First-principles data

Ga7AlAs8 in F-43m, Ti on Al's site, an ordered alloy; DFT-r2SCAN (remark: the spin is unsure); unpaired electron count at charge +1: 0.0; unpaired electron count at charge 0: 1; unpaired electron count at charge -1: 2; m_loc(Ti), q = 0, PAW-sphere projection: 0.86 μB; m_loc(Ti), q = -1, PAW-sphere projection: 1.40 μB
α-cristobalite SiO2(101) surface with 4.9 Si-CH3 groups per nm², etch step (*O)3Si(CH3) + HF(g) + HF(g) → (*O)2SiF(CH3) + *OH + HF(g) (HF breaking the Si-O back bond, with a second HF as the proton's relay), 1.63 nm² cell; HSE06-D3(BJ)//r2SCAN+rVV10 with a ωB97M-V cluster correction (remark: not checked against measurements); E(slab with both reactants co-adsorbed) − E(slab) − ΣE(isolated molecules): -0.83 eV; relative energy of the separated products (separated reactants = 0): 0.60 eV; reaction energy ΔE_r (free reactants to adsorbed products, desorption excluded): 0.42 eV
Ni(NH3)4(H2O)2³⁺ (aq), octahedral, doublet; ωB97M-V/SMD//B3LYP-D4 with no outer waters; Ni partial atomic charge (IAO): 1.48 e; ⟨q_IAO(NH3)⟩ per ligand: 0.33 e; mean net charge per inner-sphere water molecule in the intrinsic atomic orbital basis: 0.10 e; highest IAO charge on any H atom: 0.438 e; spin population on Ni: 0.95
Ag_4/RuAl(110) (clean surface), lowest form found, unreacted with the surface; DFT-PBEsol (remark: the same calculation in r2SCAN+rVV10 missed its lab check); island binding energy per atom with respect to well-separated adatoms (> 0 if bound): 0.24 eV; E_(N−1) + E_1 − E_N (adsorbed clusters and isolated adatom): 0.42 eV; energy per atom relative to the bulk metal: 0.06 eV; energy released per atom on forming the adsorbed cluster from free gas-phase atoms (positive if exothermic): 3.03 eV; energy to split into supported clusters of 2 and 2 atoms: 0.43 eV
three-N-backbonded Ga dangling bond plus OH near the interface between SiO2 and the polar faces of Al0.25Ga0.75N, 0.5 Å into the Al0.25Ga0.75N from interface 1, the metal face, (0001), of Al0.25Ga0.75N against SiO2; HISS (remark: one site in one model; the site was built around H, so may be tight; a lower structure may be missing; the passivant also bonds to other atoms; not checked against measurements); reaction energy for passivation exchanging atoms with gas-phase O2 and H2, Fermi level at mid-gap of Al0.25Ga0.75N, exothermic negative: -3.84 eV; passivation reaction energy (negative if exothermic) from H2O, releasing 1/2 H2, Fermi level at mid-gap of Al0.25Ga0.75N: -1.08 eV
amorphous gallium zinc oxide with an atomic Ga:Zn ratio of 5:1, Ga atom (bonded to 4 O at 1.83 to 1.86 Å) (the higher in coupling of 2 such), defect-free, quenched sample 6; DFT-r2SCAN (remark: such values missed their lab check; a learned potential made the glass); ⁷¹Ga C_Q: 11.4 MHz; EFG tensor asymmetry: 0.09
SiO2/Si0.5Ge0.5(001) system with the in-plane lattice parameter fixed to that of Si, Si atom (bonded to 1 O at 1.68 Å, 1 Ge at 2.41 Å and 2 Si at 2.41 to 2.58 Å; 1.4 Å from the defect's centre; 0.4 Å into the Si0.5Ge0.5 from the interface) at an O vacancy (charge 0; 0.7 Å into the amorphous SiO2 from the interface) in a stack; r2SCAN ΔSCF on HSE06 geometries (remark: atoms' shifts narrowly missed their lab check; one small model of the interface; the alloy is an ordered stand-in; the frozen core made Si's shifts 12% too large in test molecules); Si 2p binding energy minus its average over interior sites of the Si0.5Ge0.5 without the defect: 1.57 eV
amorphous gallium zinc oxide with an atomic Ga:Zn ratio of 2:1, Ga atom (bonded to 4 O; 3.51 Å from the defect) at an O vacancy holding two H (charge 0; as two H on metals; the missing O was bonded to 2 Ga and 2 Zn; nearest metals Zn at 1.7 Å, Ga at 2.0 Å, Ga at 2.2 Å, Zn at 2.4 Å and Zn at 3.5 Å); DFT-r2SCAN (remark: such values missed their lab check; a learned potential made the glass); ⁷¹Ga C_Q: -12.0 MHz; EFG tensor asymmetry: 0.69